Simulation summary

- Na6SbOI (F-43m): HSE06 calculated VBM–CBM gap 0.85 eV
- TaFeO$_{4}$ (P2$_{1}$/c, no. 14): r²SCAN+rVV10 calculated VBM–CBM gap 1.70 eV
- SnPdF$_{8}$ (C2/c, no. 15): r2SCAN calculated VBM–CBM gap 1.82 eV
- LuCuS2 (P3m1): HSE06 calculated VBM–CBM gap 2.41 eV